{"compound": "Ni3Mg2Si", "space_group": "#166", "method": "r2SCAN, from the Fermi surface", "mean plasma frequency [eV]": 3.75}
{"compound": "KLa2GeCl2", "space_group": "P-3m1", "method": "r2SCAN+rVV10, from the Fermi surface", "mean plasma frequency [eV]": 2.76}
{"compound": "Nb3Ta3Te8", "space_group": "#174", "method": "r2SCAN+rVV10, from the Fermi surface", "mean plasma frequency [eV]": 1.78}
{"compound": "Ti2WCo9", "space_group": "R3m", "method": "r2SCAN, from the Fermi surface", "mean plasma frequency [eV]": 2.73}
{"compound": "CdAg2K2", "space_group": "#166", "method": "r2SCAN, from the Fermi surface", "mean plasma frequency [eV]": 4.76}
{"compound": "Pt2PaTh", "space_group": "#14", "method": "r2SCAN, from the Fermi surface", "mean plasma frequency [eV]": 2.47}
{"compound": "Li2TiCu", "space_group": "P4/nmm", "method": "r2SCAN, from the Fermi surface", "mean plasma frequency [eV]": 2.96}
{"compound": "Ir4RbP3", "space_group": "#123", "method": "r2SCAN, from the Fermi surface", "mean plasma frequency [eV]": 3.98}
{"compound": "SnZnLa", "space_group": "#194", "method": "r2SCAN+rVV10, from the Fermi surface", "mean plasma frequency [eV]": 1.64}
{"compound": "Bi2Pt2Ba", "space_group": "#129", "method": "r2SCAN+rVV10, from the Fermi surface", "mean plasma frequency [eV]": 3.95}
{"compound": "PdTa", "space_group": "#129", "method": "r2SCAN, from the Fermi surface", "mean plasma frequency [eV]": 4.94}
{"compound": "Cu4SrP2", "space_group": "#166", "method": "r2SCAN, from the Fermi surface", "mean plasma frequency [eV]": 2.90}
{"compound": "AlPdCa", "space_group": "#63", "method": "r2SCAN, from the Fermi surface", "mean plasma frequency [eV]": 5.11}
{"compound": "LiPt2Ga", "space_group": "Fm-3m", "method": "PBE, from the Fermi surface", "mean plasma frequency [eV]": 6.48}
{"compound": "Ba3CN3", "space_group": "P63/m", "method": "r2SCAN+rVV10, from the Fermi surface", "mean plasma frequency [eV]": 1.19}
{"compound": "Ba3Ge3H2", "space_group": "#12", "method": "r2SCAN+rVV10, from the Fermi surface", "mean plasma frequency [eV]": 1.58}
{"compound": "AlZr5Sb2", "space_group": "#140", "method": "r2SCAN+rVV10, from the Fermi surface", "mean plasma frequency [eV]": 2.74}
{"compound": "Zr3Te2", "space_group": "#139", "method": "r2SCAN+rVV10, from the Fermi surface", "mean plasma frequency [eV]": 2.98}
{"compound": "ScZrCd2", "space_group": "Pm-3m", "method": "r2SCAN, from the Fermi surface", "mean plasma frequency [eV]": 2.58}
{"compound": "SrPtGa4Si2", "space_group": "R-3m", "method": "r2SCAN+rVV10, from the Fermi surface", "mean plasma frequency [eV]": 3.94}
{"compound": "Cu5LaPO", "space_group": "#139", "method": "r2SCAN+rVV10, from the Fermi surface", "mean plasma frequency [eV]": 4.02}
{"compound": "AlW2Sc2C2N", "space_group": "#166", "method": "r2SCAN, from the Fermi surface", "mean plasma frequency [eV]": 1.27}
{"compound": "YGaI", "space_group": "P-3m1", "method": "r2SCAN+rVV10, from the Fermi surface", "mean plasma frequency [eV]": 1.25}
{"compound": "AuTe2Br", "space_group": "Cmcm", "method": "r2SCAN, from the Fermi surface", "mean plasma frequency [eV]": 1.44}